Calculated properties

When a zirconium–zinc defect pair (Zr<sub>Al</sub>–Zn<sub>Al</sub>) in alpha-aluminum(III) oxide in R-3c, No. 167 (in the q = 0 charge state) is calculated with DFT-r2SCAN (remark: such values missed their lab check, which had only other elements), the Al 2p binding energy shift relative to defect-free bulk in the initial-state approximation (single atom 2.8 Å from the defect centre) is -0.09 eV, the initial-state Al 2p BE shift vs. the perfect crystal (avg. of 2 atoms, 2.9 Å from defect center) is -0.09 eV and the initial-state Al 2p BE shift vs. the perfect crystal (avg. of 2 atoms, 3.0 Å from defect center) is 0.03 eV.
We ran HISS on a regular Si-Si bond with added 2 F near the interface of SiO2 on Si0.5Ge0.5(001) strained to Si (1.6 Å into the Si0.5Ge0.5 from interface 1) (remark: one site in one model; shallow levels aren't counted; its depth differs with its charge) and found that its equilibrium defect charge state across the full band gap of Si<sub>0.5</sub>Ge<sub>0.5</sub> is 0.00 e.
When the band of the bend of NH bonded to two Si (the 2nd highest in wavenumber of 4 such; one mode per cell) at the reacting site after the step N-H* + SiCl4 → N-SiCl3* + HCl on β-Si<sub>3</sub>N<sub>4</sub>(0001) with 6.0 NH<sub>2</sub>/nm² and 6.0 NH/nm² (supercell cross-section 1.5 nm²) is calculated with DFT-PBEsol (remark: such values missed their lab check in r2SCAN+rVV10; the product may have lower forms), the harmonic frequency is 1203 cm-1.
When one B atom captured by the O monovacancy in ruthenia in P4<sub>2</sub>/mnm, No. 136 is calculated with PBEsol on rescaled r²SCAN geometries (remark: not checked against measurements; run without spin, though r2SCAN would give the crystal moments), the log10 of the vacancy concentration per host atom required to trap 50% of the B at 100 °C is -3.3, the log10 of the vacancy concentration per host atom required to trap 50% of the B at 400 °C is -2.1 and the log10 of the vacancy concentration per host atom required to trap 50% of the B at 800 °C is -1.6.
We ran BEEF-vdW on rescaled rev-vdW-DF2 geometries on Sn_Si defect 4.6 Å beneath the Si/Ti-terminated (131) surface of C54 TiSi<sub>2</sub> (indexed with a < b < c) (remark: the same calculation in rev-vdW-DF2 missed its lab check on pure metals) and found that its substitution energy referenced to solid α-Sn and solid Si is 1.51 eV.
When a 6-layer stack of BN in Ab Bc Ca Bc Ca Bc stacking (sites lettered from the bottom, anions in capitals) is calculated with r²SCAN+rVV10 (remark: not checked against measurements), the interlayer binding energy E<sub>b</sub> per interface is 21.71 meV/Å^2.
We ran r²SCAN with semicore states on an O atom (bonded to 3 Ga at 1.83 to 1.93 Å) in amorphous Ga-Zn oxide (Ga:Zn = 5:1) (defect-free, quenched sample 4) (remark: such values missed their lab check; a learned potential made the glass) and found that its ¹⁷O quadrupolar coupling constant C_Q is 4.50 MHz.
We ran r²SCAN+rVV10 on a substrate-free HfO<sub>2</sub> film with a thickness of 8 cation layers, cut parallel to the (011) plane of the polar Pca21 crystal (polar axis along c, 3 O replaced by NH on each surface per 37 Å² cell) (remark: not checked against measurements; the bare film is only metastable; it may have no barrier to the lower form; sensitive to the arrangement of H; only metastable) and found that its IE shift vs. bare film (from bulk E<sub>v</sub>, avg. of both faces) is -1.00 eV.